{"formula": "face-centered cubic Ag", "xc": "DFT-PBE", "Drude plasma energy (mean over directions) [eV]": 9.230, "resistivity times mean free path, ρλ (mean over directions) [10⁻¹⁶ Ω m²]": 8.338, "lab value": "plasma energy = 9.1 eV (Drude, interband term separate)"}
{"formula": "face-centered cubic Pt", "xc": "TPSS", "Drude plasma energy (mean over directions) [eV]": 8.661, "resistivity times mean free path, ρλ (mean over directions) [10⁻¹⁶ Ω m²]": 3.583, "lab value": "plasma energy = 5.15 eV (fcc, optical)"}